DFT results

At the transition-state theory on rev-vdW-DF2//r2SCAN+rVV10 level, the reaction O-H* + Ru(dmbd)(CO)3 → O-Ru(CO)3(dmbd·H)* (Ru(dmbd)(CO)3 = tricarbonyl(2,3-dimethylbutadiene)ruthenium) on hydroxylated hexagonal La$_2$O$_3$(0001) (10.0 OH/nm²) (1.20 nm² cell, gas at 10 Pa) (remark: this method missed its lab check on sticking probabilities; a lower path may exist; other bonds change too; the product can fall back, so it assumes a further step that takes 1 s; the slab has a lower form; the surface has many forms, and lower ones may exist; with estimated vibrations) shows a log10(r$_{net}$ / s⁻¹) per site at 150 °C, competing reactions neglected of -24.5, a log10(r$_{net}$ / s⁻¹) per site at 250 °C, competing reactions neglected of -23.0, a log10(r$_{net}$ / s⁻¹) per site at 350 °C, competing reactions neglected of -22.0 and a log10(r$_{net}$ / s⁻¹) per site at 450 °C, competing reactions neglected of -21.2.
According to transition-state theory on rev-vdW-DF2//r2SCAN+rVV10, the reaction [C6H5N]H* + WOCl4 → [C6H5N]WOCl3* + HCl at a full inhibitor layer of aniline (bound by aniline → C6H6N* + ½ H2; 4.5 per nm²), less one molecule per cell, on clean TiN(100) surface (1.78 nm² cell, gas at 10 Pa) (remark: not checked against measurements; an upper limit; with estimated vibrations) has a log10(r$_{net}$ / s⁻¹) per site at 250 °C, competing reactions neglected of 4.1, a log10(r$_{net}$ / s⁻¹) per site at 400 °C, competing reactions neglected of 4.0 and a log10(r$_{net}$ / s⁻¹) per site at 550 °C, competing reactions neglected of 4.0.
According to transition-state theory on rev-vdW-DF2//r2SCAN+rVV10, the reaction [C2H3O2]* + RuCpEt(CO)2 → [C2H3O2]Ru(C5H5)Et(CO)* + CO (RuCpEt(CO)2 = dicarbonyl(cyclopentadienyl)(ethyl)ruthenium) at a full inhibitor layer of acetic acid (bound by AcOH + OH* → C2H3O2* + H2O; 3.4 per nm²), less one molecule per cell, on a-SiO$_2$ with a surface OH coverage of 4.1 per nm² (1.45 nm² cell, gas at 10 Pa) (remark: not checked against measurements; an unconfirmed saddle; one patch of a glass that a learned potential made; the slab has a lower form; with estimated vibrations) has a log10(r$_{net}$ / s⁻¹) per site at 150 °C, competing reactions neglected of -22.9, a log10(r$_{net}$ / s⁻¹) per site at 250 °C, competing reactions neglected of -18.7 and a log10(r$_{net}$ / s⁻¹) per site at 350 °C, competing reactions neglected of -15.9.
According to transition-state theory on optB88-vdW//r2SCAN+rVV10, the reaction HfCpCl3 → C5H4Cl3Hf* + H* (by C-H scission; HfCpCl3 = trichloro(cyclopentadienyl)hafnium) at a full inhibitor layer of butanethiol (bound by BuSH → C4H9S* + ½ H2; 6.1 per nm²), less one molecule per cell, on bare W(110) (1.48 nm² cell, gas at 10 Pa) (remark: not checked against measurements; assumes that the H is carried off; the inhibitors move aside, over an unknown barrier; the reference layer relaxed to a lower form; with estimated vibrations) has a log10(r$_{net}$ / s⁻¹) per site at 150 °C, competing reactions neglected of -14.5, a log10(r$_{net}$ / s⁻¹) per site at 250 °C, competing reactions neglected of -12.1 and a log10(r$_{net}$ / s⁻¹) per site at 350 °C, competing reactions neglected of -10.4.